optB88-vdW//rev-vdW-DF2 gives cyclo[CH(O)CH<sub>2</sub>CHCHCHCH]_ads → cyclo[CCH<sub>2</sub>CH(O)CHCHCH]_ads + H_ads at the molybdenum (110) surface (remark: the same calculation in rev-vdW-DF2 missed its lab check) a reaction barrier measured from the adsorbed reactant of 0.65 eV. optB88-vdW//rev-vdW-DF2 predicts that the dissociation of adsorbed CH<sub>3</sub>C(O)<sub>2</sub>CHC(CH<sub>3</sub>)O into adsorbed acetylacetonate and adsorbed O on Ru(0001) (acac: acetylacetonate) (remark: the same calculation in rev-vdW-DF2 missed its lab check) has a reaction barrier measured from the adsorbed reactant of 0.19 eV. optB88-vdW//rev-vdW-DF2 gives the fragmentation of adsorbed SiH<sub>4</sub> into adsorbed SiH<sub>3</sub> and one hydrogen adatom on the Si-terminated (111) face of C54 TiSi<sub>2</sub> precovered with chlorine at an areal density of 7.3 atoms/nm² (1.36 nm² cell) (remark: the same calculation in rev-vdW-DF2 missed its lab check on clean surfaces' barriers; the surface itself rearranges; the layer rearranges into a lower form than its reference; the layer has a lower arrangement that the search missed; counts from the reactant's rearranged layer; the top may be too high, as its layer is in a higher form than the reactant's; may include a further rebuilding of the surface) a reaction barrier measured from the adsorbed reactant of 0.72 eV. RPBE//rev-vdW-DF2 predicts that the reaction Ti(CH2)(CH3)* → Ti(CH3)* + CH2* on Si-terminated TiSi(210) (axes b < c < a) has a reaction barrier measured from the adsorbed reactant of 0.73 eV. r²SCAN+rVV10//rev-vdW-DF2 predicts that surface decomposition of CH<sub>3</sub>N* to CH<sub>2</sub>N* + H* on the Si termination of tetragonal-phase MoSi<sub>2</sub>(112) (remark: the same calculation in rev-vdW-DF2 missed its lab check; the surface itself rearranges; the barrier may be too low, as DFT didn't follow the whole path) has a reaction barrier measured from the adsorbed reactant of 1.49 eV. r²SCAN+rVV10//rev-vdW-DF2 gives the O-transfer step from adsorbed CHCHO to the Ir(211) surface, CHCHO* → C<sub>2</sub>H<sub>2</sub>* + O* (remark: the same calculation in rev-vdW-DF2 missed its lab check) a reaction barrier measured from the adsorbed reactant of 0.89 eV. optB88-vdW//rev-vdW-DF2 gives the reaction CCHCHCCHC* → CCHCHC* + CHC* on Rh(111) precovered with 4.0 N per nm² (1.01 nm² cell) (remark: the same calculation in rev-vdW-DF2 missed its lab check on clean surfaces' barriers; the layer rearranges into a higher form than its reference, and a lower one may exist) a reaction barrier measured from the adsorbed reactant of 1.53 eV.